gaseous ScHEt2⁻, doublet, rearranged, anion of: diethylhydridoscandium; ωB97X-D3(BJ); shortest Sc-H distance: 1.920 Å; shortest Sc-C distance: 2.239 Å